{"formula": "H interstitial at the SiO₂/Si₀.₇₅Ge₀.₂₅(110) interface (Si₀.₇₅Ge₀.₂₅ strained to Si)", "case": "in Si₀.₇₅Ge₀.₂₅, 8.5 Å from interface 2, bonds to 2 Si in charge state +1, to 1 Si in charge state -1", "xc": "HSE06", "remark": "one site in one model; a metastable level; this method missed its lab check", "+1/0 trap level above the Si₀.₇₅Ge₀.₂₅ valence band edge [eV]": 0.71, "depth of the (+1/0) level below the Si₀.₇₅Ge₀.₂₅ conduction band minimum [eV]": 0.18, "(+1/0) charge transition level above the VBM of amorphous SiO₂ [eV]": 4.56, "(+1/0) charge transition level below the CBM of amorphous SiO₂ [eV]": 2.91, "0/-1 trap level above the Si₀.₇₅Ge₀.₂₅ valence band edge [eV]": 0.23, "depth of the (0/-1) level below the Si₀.₇₅Ge₀.₂₅ conduction band minimum [eV]": 0.66}